DFT results

## TiN(111) with NH adsorbed at full coverage in the would-be N positions of the next layer, reaction N-H* + RuO4 → N* and (RuO4·H)*, cell footprint 0.93 nm²
rev-vdW-DF2//r2SCAN+rVV10 results
remark: not checked against measurements
reaction energy to the adsorbed products, relative to the separated reactants: -2.04 eV

## Ge in #227, (110) biaxial tension, equal in-plane strains, zero out-of-plane normal stress
RPBE results
remark: not checked against measurements
theoretical strength σth under biaxial loading (first maximum of true stress vs. strain): 9.12 GPa
biaxial engineering strain ε_peak corresponding to the peak stress: 16 %

## gas-phase ion-pair dissociation e⁻ + NH2Cl → NH2⁺ + Cl⁻ + e⁻
B2GP-PLYP-D3(BJ)//ωB97X-D3(BJ) results
remark: not checked against measurements
thermochemical threshold at 0 K: 10.01 eV

## amorphous InGaZnO4, O atom (bonded to 2 Ga and 1 Zn; 2.77 Å from the defect) at an O vacancy (charge 0; the missing O was bonded to 3 In and 1 Ga; nearest metals In at 1.7 Å, In at 2.2 Å, Ga at 2.2 Å, In at 2.3 Å and Ga at 3.5 Å)
DFT (r2SCAN) results
remark: such values missed their lab check; a learned potential made the glass; it may ionize in a larger cell
¹⁷O quadrupole coupling C_Q (eQV_zz/h): 4.59 MHz
electric-field-gradient (EFG) asymmetry η: 0.55

## non-crystalline In–Ga–Zn oxide with [In]:[Ga]:[Zn] = 2:1:1, O atom (bonded to 1 In, 1 Ga and 1 Zn; to 1 In, 1 Ga and 2 Zn without the defect; 2.57 Å from the defect) at an O vacancy holding one H (charge -1; as H on metal; the missing O was bonded to 2 In and 2 Zn; nearest metals Zn at 1.5 Å, In at 2.1 Å, In at 2.2 Å, Zn at 2.4 Å and In at 3.4 Å)
HSE06 on r2SCAN geometries results
remark: such values missed their lab check; a learned potential made the glass; it may ionize in a larger cell; metals trap two of the electrons, and in HSE06 such forms are almost never as stable as charge +1
¹⁷O quadrupole coupling C_Q (eQV_zz/h): 5.93 MHz

## gaseous WO3
PBE0-D3(BJ) results
W-L bond length (L bound through O): 1.710 angstrom
IAO partial charge of the central W atom: 1.80 e
Bader partial charge on the W centre: 2.69 e

## reaction NiCp2* → Ni(Cp)* + (Cp)* on Ni/Si-terminated NiSi(111) precovered with 2.6 Si per nm², 1.54 nm² of surface per periodic cell
RPBE//rev-vdW-DF2 results
remark: the path may rise further; only an estimate, as no saddle converged
forward activation barrier from the adsorbed reactant: 1.55 eV
transition-state level on the energy profile, with the gas-phase reactant as zero: 1.11 eV

## non-crystalline In–Ga–Zn oxide with [In]:[Ga]:[Zn] = 2:1:3, O atom (neighbours Ga at 1.84 Å (which has 3 O), Zn at 2.00 Å (4 O), In at 2.40 Å (5 O), In at 2.46 Å (6 O); 2.54 Å from the defect) at an O vacancy (charge +1; the missing O was bonded to 1 Ga and 3 Zn; nearest metals Ga at 1.8 Å, Zn at 1.9 Å, Zn at 2.4 Å, Zn at 2.4 Å and Zn at 3.3 Å)
DFT (r2SCAN) results
remark: not checked against measurements; a learned potential made the glass; it may ionize in a larger cell; this form is never the stable one in HSE06
oxygen-17 isotropic hyperfine coupling (HFC): -37.3 MHz
¹⁷O hyperfine coupling Axx (smallest-magnitude principal value): -27.1 MHz
¹⁷O hyperfine principal value (intermediate in magnitude): -27.4 MHz
¹⁷O hyperfine principal value (largest in magnitude): -57.5 MHz

## wurtzite AlN alloyed with Be and Si at 8.33% and 8.33% of the cation sites, respectively, unstressed single-domain crystal, disorder represented by a single Al40Be4Si4N48 quasirandom cell
DFT (PBEsol) results
remark: not checked against measurements
piezoelectric stress constant e33: 1.52 C m⁻²
piezoelectric stress constant e31: -0.60 C m⁻²
piezoelectric stress constant e15: -0.30 C m⁻²
thin-film piezoelectric stress constant e31,f (clamped): -1.07 C m⁻²

## gas-phase reaction SiMeCl3 + HF → SiMeFCl2 + HCl
PBE0-D3(BJ) results
remark: not checked against measurements; the barrier from the reactants' complex may be much higher
Δ‡H (one step, 298 K, from separated reactants): 112.2 kJ mol⁻¹
entropic term ΔS‡ of the one-step barrier at 298 K and 1 bar, measured from separated reactants: -137 J/(mol K)

## HCN* → CH* + N* on Ru(0001) precovered with 5.9 N/nm², 1.02 nm² of surface per periodic cell
rev-vdW-DF2 results
remark: this method missed its lab check on clean surfaces' barriers; the barrier may be too high, as the path starts above the reactants' lowest state; any barrier to entering the layer is left out
transition-state level on the energy profile, with the gas-phase reactant as zero: -0.05 eV

## TiP2 in #62, r²SCAN geometry, b < a < c setting
hybrid DFT (HSE06) results
ρ₀λ product along a (constant mean free path approximation): 37.2 ×10⁻¹⁶ Ω m²
ρ₀λ product along b (constant mean free path approximation): 34.9 ×10⁻¹⁶ Ω m²
ρ₀λ product along c (constant mean free path approximation): 80.1 ×10⁻¹⁶ Ω m²
ρ·λ (constant-MFP model, with ρ taken as 3/Tr σ): 44.1 ×10⁻¹⁶ Ω m²

## splitting of Co(CO)(NO)* into Co(CO)* and NO* on the CoSi2(111) surface with silicon as the outermost layer
harmonic transition-state theory on optB88-vdW//rev-vdW-DF2 results
remark: the same calculation in rev-vdW-DF2 missed its lab check on barriers; the saddle has no imaginary mode on a rigid slab
log10(kf/s⁻¹) at 200 °C: 7.1
log10(kf/s⁻¹) at 300 °C: 8.2
log10(kf/s⁻¹) at 400 °C: 9.0
log10 of the reverse rate constant in s⁻¹ at 300 °C, per site at unit coverages: 7.1

## aqueous cleavage of the B-O bond of B(OH)2-OPO(OH)2 (a cluster model of borophosphosilicate glass) by water, associative reaction in pure water with 3 more waters included explicitly
PBE0-D3(BJ)/SMD//B3LYP-D4 results
remark: this method missed its lab check
Gibbs free energy of the reactant complex relative to the separated reactants at 25 °C: -20.8 kJ mol⁻¹
Gibbs energy of activation Δ‡G for TS1 measured from the isolated reactants (formation of the B-O bond, 25 °C): 9.2 kJ mol⁻¹
free energy of intermediate 1 (adduct) at 25 °C with respect to the separated reactants: -3.8 kJ mol⁻¹
Gibbs free energy change from the separated reactants to the second intermediate, an adduct, at 25 °C: -7.0 kJ mol⁻¹
Gibbs free energy of TS3 (B-O bond cleavage) relative to the separated reactants at 25 °C: 3.1 kJ mol⁻¹
Gibbs free energy change from the separated reactants to the product complex at 25 °C: -35.6 kJ mol⁻¹

## HfSiO4 in #141, nearest-neighbor Si_Hf–F_O pair, charge -1, C1 symmetry, local vibrational mode: the only one, mainly a stretch of Si-F, in a phonon gap
HSE06 at r2SCAN's lattice results
remark: its lab check passed, but had no case like this
ω_harm: 837 cm⁻¹

## gas-phase ion-pair formation e⁻ + AlMe2(NiPr2) → AlMe2⁻ + NiPr2⁺ (rearranged) + e⁻
PBE0-D3(BJ)//ωB97X-D3(BJ) results
remark: not checked against measurements
thermochemical threshold at 0 K: 8.15 eV

## the reaction COH* → OH* + C* on Mo(321)
optB88-vdW//rev-vdW-DF2 results
remark: not checked against measurements
reaction energy for separately adsorbed reactants and products: -1.81 eV

## bare, unpassivated (110) RuAl, C atom (bonded to 3 H and Al) of intact adsorbed AlMe2Cl, surface coverage 1.00 nm⁻²
r2SCAN ΔSCF on r2SCAN+rVV10 geometries results
remark: its lab check passed, but had no case like this; at best metastable, as a reacted form is lower
Fermi-referenced C 1s XPS binding energy calibrated to a single measured peak: 283.04 eV

## gas-phase reaction LiH → Li + H
CCSD(T)//PBE0-D3(BJ) results
remark: not checked against measurements
BDE_298: 238.1 kJ mol⁻¹

## wurtzite BeO, Ru_Be defect
DFT (r2SCAN) results
Q_Bader(Ru), q = -3: -0.81 e
Q_Bader(Ru), q = -4: -1.57 e

## CH3NH2* dissociation to CH2NH2* + H* on the NiAl(110) surface exposing both Al and Ni
optB88-vdW//rev-vdW-DF2 results
remark: the same calculation in rev-vdW-DF2 missed its lab check
forward activation barrier from the adsorbed reactant: 1.52 eV
transition-state level on the energy profile, with the gas-phase reactant as zero: 0.41 eV

## Pca2₁ ZrO2 with Lu on 3.12% and Nb on 3.12% of the cation sites, unstressed, one Zr30LuNbO64 SQS, uniform polarization inversion, SA-type oxygen displacement across the cation planes, Pbcm structure on the path
DFT (LDA) results
remark: not checked against measurements
polarisation switching barrier: 130.7 meV per formula unit
energy difference between the reversed and initial states at fixed dopant positions: 0.1 meV per formula unit
ferroelectric polarization Ps along c, half of the total reversal 2P_s: 66.1 μC/cm²

## non-crystalline In–Ga–Zn oxide with [In]:[Ga]:[Zn] = 10:1:1, O atom (bonded to 3 In at 2.06 to 2.09 Å), quenched structure 3, no defects
LAK on r2SCAN geometries results
remark: such values missed their lab check; a learned potential made the glass
¹⁷O quadrupole coupling C_Q (eQV_zz/h): 4.40 MHz

## beta-Si3N4, nearest-neighbor V_N–O_N pair, lowest-energy structure taken separately for each charge
hybrid DFT (HSE06) results
remark: its two charges lie on unlike sites or axes; not checked against measurements
trap level Et − Ev (0/−): 4.15 eV
pressure derivative of the (0/-1) level position above the valence-band maximum: 5 meV/GPa
pressure coefficient of EC − ε(0/-1): 9 meV/GPa

## α-Al2O3 in #167, Cd_Al defect, lowest-energy structure taken separately for each charge
DFT (r2SCAN) results
remark: not checked against measurements
trap level Et − Ev (0/−): 0.94 eV
pressure derivative of the (0/-1) level position above the valence-band maximum: 7 meV/GPa
pressure coefficient of EC − ε(0/-1): 42 meV/GPa

## F-covered bixbyite In2O3(111) with 3.4 F atoms per nm², ligand transfer F* + HCl → Cl* + HF, which hands Cl to a top In atom (originally bonded to 3 O and 3 F), simulation cell with a 1.78 nm² cross-section parallel to the surface
RPBE//r2SCAN+rVV10 results
remark: not checked against measurements
E_ads before reaction (negative = bound): 0.10 eV
ΔEr from isolated reactants to desorbed products: -0.18 eV
energy of the adsorbed products relative to the separated reactants, before desorption: -0.70 eV
energy of the desorbed gaseous product relative to its adsorbed state: 0.52 eV

## unsupported 3-cation-layer ZrO2 (110) slab cleaved from the tetragonal P42/nmc phase, indexing cell: 3.6 × 3.6 × 5.2 Å, adsorbates: none
r2SCAN+rVV10 results
remark: not checked against measurements; the film left that phase as it relaxed, and what it became depends on the search
half the slab's total excess 2D stress along the 5.08 Å lattice vector (tensile positive): 1.07 N/m
surface excess stress per side of the slab, at right angles to the 5.08 Å cell axis (negative if compressive): 2.14 N/m
magnitude of the shear component of the excess stress per face along the 5.08 Å axis: 0.03 N/m

## the gas-phase dissociative electron attachment e⁻ + TeH(vinyl) → TeH + C2H3⁻
B2GP-PLYP-D3(BJ)//ωB97X-D3(BJ) results
remark: not checked against measurements
thermochemical threshold at 0 K: 1.97 eV

## gaseous VMe3⁻, anion of: trimethylvanadium
ωB97M-V//ωB97X-D3(BJ) results
spin multiplicity of the lowest electronic state: 4

## peroxide O-O bond arising from self-trapping of holes (net charge +2) in amorphous In-Ga-Zn-O with [In]:[Ga]:[Zn] = 2:3:1, on atoms within a few Å of an O site at the top of the valence band, originally bonded to Ga at 1.79 Å, In at 2.06 Å
HISS results
remark: a learned potential made the glass; not checked against measurements, and a related check on crystals missed; a single hole may be bound too weakly; one site in one model; includes a lasting rearrangement of the glass
effective correlation energy U_eff: -1.06 eV

## the aqueous cleavage of the Si-C bond of Si(CH3)2(OH)-CH3 (a cluster model of a low-k organosilicate) by HF, 3 further explicit waters, etchant at 1 mol/L, dissociative path
DLPNO-CCSD(T)/CBS//B3LYP-D4 plus ωB97M-V/SMD solvation results
remark: this method missed its lab check; the change with temperature is unreliable
log10 of the reaction rate per bond in 1/s from the Eyring equation at 80 °C with 1 M etchant: -13.4

## H_i point defect near the interface of a-HfO2 on a-InGa3Zn2O8, depth of 3.3 Å in amorphous InGa3Zn2O8 from interface 2, 1 O neighbor(s) in charge state +1, 1 O neighbor(s) in charge state -1
HISS results
remark: one site in one model; includes a wider rearrangement of the stack; the H stays a proton, with its electrons on the stack's own atoms; not converged with the cell's size; a charge may be bound only by the small cell; its depth differs with its charge; the same calculation in HSE06 missed its lab check
spacing of the (q/q−1) and (q+1/q) charge transition levels, U_eff = ε(q/q−1) − ε(q+1/q), at q = 0: -1.54 eV